Computed values

NiSi (nickel silicide) in Pnma, no. 62 (0.2 at.% excess Si) was studied in PBEsol + dilute-defect thermodynamics (remark: the same calculation in r2SCAN missed its lab check on diffusion in compounds; a lower path may exist), where its effective activation energy for diffusion via Ni vacancies along the b axis at 300 °C (formation + migration) equals 2.14 eV and its effective activation energy for diffusion along b via the Si antisite-vacancy pair at 300 °C (formation + migration) equals 1.92 eV.
Ni3Si in Pm-3m (0.2 at.% excess Si) was studied in r2SCAN + dilute-defect thermodynamics (remark: this method missed its lab check on diffusion in compounds; uses lower magnetic states in which it wasn't relaxed), where its apparent activation energy for diffusion by the Ni vacancy mechanism at 300 °C, including vacancy formation and migration equals 2.33 eV, its apparent activation energy for diffusion by the Si vacancy mechanism at 300 °C, including vacancy formation and migration equals 5.07 eV, its Ea = E_f + Em for diffusion mediated by Ni antisite-vacancy pairs at 300 °C, effective value equals 6.74 eV, its Ea = E_f + Em for diffusion mediated by Si antisite-vacancy pairs at 300 °C, effective value equals 2.21 eV, its effective diffusion activation energy at 300 °C, divacancy mechanism, including formation and migration terms equals 4.83 eV and its Q_eff (300 °C, Ni interstitial, formation + migration) equals 4.07 eV.